Computed values

Cd3S2Se (space group Immm, No. 71), P = 1 GPa
functional: DFT (PBEsol)
softest optical mode frequency at q = 0 (negative if unstable): 56.34 cm^-1

ordered Al0.5Ga0.5P0.25As0.25Sb0.5 (space group Amm2, No. 38)
functional: r2SCAN meta-GGA
hole conductivity effective mass (directional harmonic mean): 0.172 m₀
frequency of the highest optical mode at Γ in the computed cell: 380.2 cm^-1
enthalpy of mixing ΔH_mix from the Amm2 end members Ga4PAsSb2 and Al4PAsSb2: 3.616 meV per atom

Ta5NbC3 (space group Cm, No. 8)
functional: PET-OMAD-S (machine-learned potential)
Voigt–Reuss–Hill shear modulus: 134.0 GPa
Young's modulus (Voigt–Reuss–Hill average): 342.7 GPa
frequency of the highest optical mode at Γ in the computed cell: 689.2 cm^-1
enthalpy of mixing ΔH_mix from the P-31m end members Nb2C and Ta2C: -2.655 meV per atom
VRH Poisson's ratio: 0.279
longitudinal sound velocity vl (polycrystalline): 5.596 km/s

LaScP2 (space group P4/mmm, No. 123)
functional: PET-MAD-S 1.6 (machine-learned potential)
softest optical mode frequency at q = 0 (negative if unstable): 33.27 cm^-1